KLiCdSe2 (#156) was studied in r2SCAN+rVV10 shifted to the HSE06 gap, where its computed E_onset − Eg equals 0.06 eV, its photon energy hν at the 10 per micron onset of direct absorption equals 3.35 eV, its 589 nm absorption coefficient due to k-conserving transitions equals 0.35 per μm and its ideal PCE at 0.5 μm absorber thickness (direct transitions only) equals 17.9 %.
PbZrSiO5 (#15) was studied in r2SCAN meta-GGA, where its electron mass 6° off the ab-plane normal equals 0.80 mₑ, its effective mass mn* for electrons 6° away from the a axis equals 1.4 mₑ and its b-axis electron effective mass equals 5.5 mₑ.
Within r2SCAN+U, ZnMo2O4 (P-1) is found to have a hole effective mass along a of 0.36 mₑ, a valence-band hole effective mass at an angle of 9° to the reciprocal axis c* of 11 mₑ and a hole effective mass perpendicular to the ac plane of 27 mₑ.
Zr2CSe (#166) was studied in r2SCAN meta-GGA, where its Bader volume averaged over Zr sites equals 13.2 Å³, its Bader volume averaged over C sites equals 15.5 Å³ and its Bader volume averaged over Se sites equals 24.8 Å³.
Rb3AcBi2S6 (C2/m) was studied in r2SCAN+rVV10, where its ΔHf equals -1.35 eV/atom.
Within r2SCAN meta-GGA, Ti4SnC3 (#194) is found to have a bare intraband plasma frequency ħω_p of 3.50 eV, a lowest unscreened intraband plasma energy over electric-field directions of 2.98 eV, a lowest plasmon energy ħω_pl of 12.37 eV, a total solar absorptance of an opaque surface of 46 %, a visible transmittance T_vis at a film thickness of 10 nm of 22 % and a width of the energy range where the principal components of Re ε differ in sign of 0.00 eV.
Y3OsO7 (#20) was studied in r2SCAN meta-GGA, where its volume per atom equals 13.0 Å^3/atom.
Sr3Mn2Cu2Sb4 (P-3m1) was studied in r2SCAN+rVV10, where its avg. Bader charge (Sr) equals 1.42 e, its avg. Bader charge (Mn) equals 0.73 e, its avg. Bader charge (Cu) equals -0.26 e and its avg. Bader charge (Sb) equals -1.30 e.
Sc2O(TeO3)2 (#15) was studied in r2SCAN meta-GGA, where its Sc 3d orbital occupancy per atom equals 1.1, its VBM-referenced center of mass of the occupied Sc 3d partial DOS equals -2.99 eV, its Te 5s orbital occupancy per atom equals 1.4, its VBM-referenced center of mass of the occupied Te 5s partial DOS equals -8.04 eV, its Te 5p orbital occupancy per atom equals 1.9 and its VBM-referenced center of mass of the occupied Te 5p partial DOS equals -4.30 eV.
Ba2NiZn3Ge4 (#115) was studied in r2SCAN meta-GGA, where its Ba 5p orbital occupancy per atom equals 6.0, its barycentre of the filled part of the Ba 5p band referenced to the Fermi energy equals -13.30 eV, its Ni 3d orbital occupancy per atom equals 8.9, its barycentre of the filled part of the Ni 3d band referenced to the Fermi energy equals -1.42 eV, its Zn 3d orbital occupancy per atom equals 10 and its barycentre of the filled part of the Zn 3d band referenced to the Fermi energy equals -7.50 eV.
Rh2Pt6Zn (#12) was studied in r2SCAN meta-GGA, where its Rh 4d orbital occupancy per atom equals 8.3, its barycentre of the filled part of the Rh 4d band referenced to the Fermi energy equals -2.61 eV, its Pt 5d orbital occupancy per atom equals 8.9, its barycentre of the filled part of the Pt 5d band referenced to the Fermi energy equals -3.53 eV, its Zn 3d orbital occupancy per atom equals 10 and its barycentre of the filled part of the Zn 3d band referenced to the Fermi energy equals -7.21 eV.
BaZn2In2 (#129) was studied in r2SCAN meta-GGA, where its plasma frequency equals 5.25 eV, its RMS Fermi velocity equals 8.14 ×10⁵ m/s, its ρ0 × λ equals 15.0 ×10⁻¹⁶ Ω m², its minimum plasma energy ħω_p equals 4.65 eV, its plasma frequency along the direction where it is highest equals 5.52 eV and its resistivity scaling figure of merit ρλ for the best axis equals 13.4 ×10⁻¹⁶ Ω m².